Computed values

* non-crystalline Al₂O₃ with 7.2 surface OH groups per square nanometer, reaction O-H* + Mo(cht)(CO)3 → O-Mo(CO)3(cht·H)* (Mo(cht)(CO)3 = tricarbonyl(cycloheptatriene)molybdenum), 1.11 nm² slab cell, gas phase at 10 Pa: transition-state theory on ωB97M-V//r²SCAN+rVV10 (remark: r2SCAN+rVV10 missed its lab check on sticking probabilities; a lower path may exist; includes a surface proton's move; one patch of a glass that a learned potential made; the product can fall back, so it assumes a further step that takes 1 s; the slab has a lower form; with estimated vibrations) log10 of the net rate per site in s⁻¹, ignoring competing reactions (150 °C) -11.2, log10 of the net rate per site in s⁻¹, ignoring competing reactions (250 °C) -12.0, log10 of the net rate per site in s⁻¹, ignoring competing reactions (350 °C) -12.5, log10 of the net rate per site in s⁻¹, ignoring competing reactions (450 °C) -12.9
* non-crystalline SiO₂ with 4.1 surface OH groups per square nanometer, reaction OH* + EtSH → SEt* + H2O (EtSH = ethanethiol), 1.45 nm² slab cell, gas phase at 10 Pa: transition-state theory on rev-vdW-DF2//r²SCAN+rVV10 (remark: this method missed its lab check on sticking probabilities; one patch of a glass that a learned potential made; the slab has a lower form) log10 of the net rate per site in s⁻¹, ignoring competing reactions (150 °C) -13.0, log10 of the net rate per site in s⁻¹, ignoring competing reactions (250 °C) -10.6, log10 of the net rate per site in s⁻¹, ignoring competing reactions (350 °C) -9.0, log10 of the net rate per site in s⁻¹, ignoring competing reactions (450 °C) -7.8
* Ru (0001), bare, reaction [C2F3O2]* + Hf(NMe2)4 → NMe2* + [C2F3O2]Hf(NMe2)3* (Hf(NMe2)4 = tetrakis(dimethylamido)hafnium) at a full inhibitor layer of CF3COOH (bound by CF3COOH → C2O2F3* + ½ H2; 6.3 per nm²), 1.57 nm² slab cell, gas phase at 10 Pa: transition-state theory on rev-vdW-DF2//r²SCAN+rVV10 (remark: not checked against measurements; from a constrained structure, not a true saddle; its electronic state is in doubt; the adsorbed precursor is ionized, so this holds only at about one per cell; the final products' energy is unknown; with estimated vibrations) log10 of the net rate per site in s⁻¹, ignoring competing reactions (150 °C) -74.4, log10 of the net rate per site in s⁻¹, ignoring competing reactions (250 °C) -61.5, log10 of the net rate per site in s⁻¹, ignoring competing reactions (350 °C) -52.7
* clean, unfunctionalized surface of amorphous HfO₂, reaction BuSH → SBu* + H* (by S-H scission; BuSH = butanethiol), 1.19 nm² slab cell, gas phase at 10 Pa: transition-state theory on HSE06-D3(BJ)//r²SCAN+rVV10 (remark: r2SCAN+rVV10 missed its lab check on sticking probabilities; no saddle was found; one patch of a glass that a learned potential made; the product can fall back, so it assumes a further step that takes 1 s) log10 of the net rate per site in s⁻¹, ignoring competing reactions (150 °C) 4.4, log10 of the net rate per site in s⁻¹, ignoring competing reactions (250 °C) 4.4, log10 of the net rate per site in s⁻¹, ignoring competing reactions (350 °C) 4.3, log10 of the net rate per site in s⁻¹, ignoring competing reactions (450 °C) 2.5
* amorphous Si3N4 with 4.3 NH2 and 4.3 NH per nm², reaction N-H* + MoO2Cl2 → N-MoO2Cl* + HCl at a full inhibitor layer of hexafluoroacetylacetone (enol) (bound by Hhfac + NH2* → C5HO2F6* + NH3; 1.7 per nm²), 1.16 nm² cell, gas at 10 Pa: transition-state theory on rev-vdW-DF2//r²SCAN+rVV10 (remark: not checked against measurements; its edge-sharing tetrahedra may be unusually reactive; one patch of a glass that a learned potential made; the slab has a lower form; with estimated vibrations) log10 of the net rate per site in s⁻¹, ignoring competing reactions (250 °C) -8.2, log10 of the net rate per site in s⁻¹, ignoring competing reactions (400 °C) -6.6, log10 of the net rate per site in s⁻¹, ignoring competing reactions (550 °C) -5.6
* TiN (100), bare, reaction Ru(PhEt)(Et-chd) → Ru(PhEt)* + Et-chd* (Ru(PhEt)(Et-chd) = (1-ethyl-1,4-cyclohexadiene)(ethylbenzene)ruthenium) at a full inhibitor layer of ethanol (bound by EtOH → C2H5O* + ½ H2; 6.7 per nm²), 1.78 nm² slab cell, gas phase at 10 Pa: transition-state theory on optB88-vdW//r²SCAN+rVV10 (remark: not checked against measurements; a surface atom is drawn up, over an unknown barrier; from a constrained structure, not a true saddle; its electronic state is in doubt; the final products' energy is unknown; with estimated vibrations) log10 of the net rate per site in s⁻¹, ignoring competing reactions (150 °C) -73.1, log10 of the net rate per site in s⁻¹, ignoring competing reactions (250 °C) -59.4, log10 of the net rate per site in s⁻¹, ignoring competing reactions (350 °C) -50.1
* W (110), bare, reaction HfCp(NMe2)3 → Hf(C5H5)(NMe2)2* + NMe2* (HfCp(NMe2)3 = (cyclopentadienyl)tris(dimethylamido)hafnium) at a full inhibitor layer of benzenethiol (bound by PhSH → C6H5* + S* + ½ H2; 2.0 per nm²), 1.48 nm² slab cell, gas phase at 10 Pa: transition-state theory on optB88-vdW//r²SCAN+rVV10 (remark: not checked against measurements; the inhibitors move aside, over an unknown barrier; the product can fall back, so it assumes a further step that takes 1 s; with estimated vibrations) log10 of the net rate per site in s⁻¹, ignoring competing reactions (150 °C) -26.8, log10 of the net rate per site in s⁻¹, ignoring competing reactions (250 °C) -25.5, log10 of the net rate per site in s⁻¹, ignoring competing reactions (350 °C) -24.6